First-principles data

compound  space group  theory  result
AuO$_{6}$Pb$_{2}$Sr  Cmmm  r²SCAN  density 8.63 g/cm³; energy above competing phases 30 meV/atom; cohesive energy 4.10 eV/atom; states at Fermi level 0.14 per eV per atom
Li$_{2}$O$_{4}$SrTi  I$\bar{4}$2m  r²SCAN  density 3.68 g/cm³; energy above competing phases -10 meV/atom